formula	space group	functional	remark	net spin moment [Bohr magnetons per atom]
Be2Sn3Se3S3Br4	P2/m, No. 10	DFT (r2SCAN)	-	0.00
YTiNbO6	P21/c	DFT (r2SCAN)	-	0.00
CeTh7O16	C2/m, No. 12	DFT (r2SCAN)	-	0.00
Cu2TiSi4O12	C2/m, No. 12	r²SCAN+U+rVV10	-	0.00
ordered Rb3.5Li0.5Hf11Te24	P1, No. 1	r²SCAN+rVV10	-	0.00
Li8Sn11RuBr32	P1, No. 1	HSEsol	-	0.00
CuCdGaS3	Cm, No. 8	DFT (r2SCAN)	-	0.00
InGa3Se5	P1, No. 1	DFT (r2SCAN)	-	0.00
YBiO4	P2/c	DFT (r2SCAN)	-	0.00
ZnAl6SiP8	P3m1, No. 156	DFT (r2SCAN)	-	0.00
Li6SrPb2O6	R-3	DFT (r2SCAN)	-	0.00
Li7Sr8Mg2MnGa8Al14N31	P1, No. 1	DFT (r2SCAN)	the magnetic order is undecided	0.07